optB86b-vdW predicts that Cl6 I2 Na1 Nb1 (P-1) has an atomic volume of 29.6 Å³ per atom.

anisotropic Eliashberg theory in PBEsol gives Ag1 Tc1 Ti2 (P4/mmm) a T_c (aniso. Eliashberg) of 2.1 K.